- one Al atom on free-standing monolayer 1H-MoS2 with O in place of one S of the upper face, at the transition state for passing through: r2SCAN+rVV10 shortest Al-Mo distance 2.44 Å, deformation energy of the sheet 7.31 eV
- Al at the Σ = 9 (221)[1-10] symmetric tilt grain boundary in bcc Mo, substituting for Mo, 3.36 solute atoms per nm²: DFT-r2SCAN shortest Al-Mo distance 2.45 Å, Bader charge of the Al solute 1.27 e, expansion normal to the boundary, relative to the clean one -0.07 Å